surface-hydroxylated m-HfO2(-111) (2.3 OH_t and 2.3 OH_br per nm²), C atom (bonded to 3 H and Al) of intact adsorbed AlHMe2, at a coverage of 0.76/nm² / r2SCAN ΔSCF on r2SCAN+rVV10 geometries (remark: its lab check passed, but had no case like this; a bond of the surface opens) / EB(C 1s) (adsorbate-free surface E_vac = 0, calibrated to one experimental line) 287.74 eV
α-cristobalite SiO2(101) slab with single (Q3) silanols at a coverage of 4.9 nm⁻², C atom (in C5H14OSbSiTe; bonded to 3 H and C) of the adsorbed product of the step O-Sb(OEt)2* + Te(SiMe3)2 → O-Sb(OEt)(Te(SiMe3))* + SiMe3(OEt) (earlier: Sb(OEt)3 binds at O-H and loses OEt as EtOH), at a coverage of 0.61/nm² / r2SCAN ΔSCF on r2SCAN+rVV10 geometries (remark: its lab check passed, but had no case like this; the product may have lower forms; less sure, as electrons probably drifted into a level that the hole pulls down) / EB(C 1s) (adsorbate-free surface E_vac = 0, calibrated to one experimental line) 290.27 eV
bare β-Si3N4 (0001) surface, C atom (bonded to 2 H, O and C; C-O 1.41 Å, C-C 1.51 Å; one of 2 alike) of intact adsorbed Si(OEt)4, at a coverage of 0.67/nm² / r2SCAN ΔSCF on r2SCAN+rVV10 geometries (remark: its lab check passed, but had no case like this; the surface is metastable, as it has a lower form; partly dissociated, with a bond stretched by over 18%) / EB(C 1s) (adsorbate-free surface E_vac = 0, calibrated to one experimental line) 292.50 eV
Si(100)-(2×1), with one OH and one H on each dimer, and every OH on the same side of the row, C atom (bonded to 3 H and Al) of intact adsorbed AlMeCl2, coverage 0.85 per nm² / PBEsol ΔSCF on r2SCAN+rVV10 geometries (remark: its lab check passed, but had no case like this; the surface is metastable, as it has a lower form) / EB(C 1s) (adsorbate-free surface E_vac = 0, calibrated to one experimental line) 288.31 eV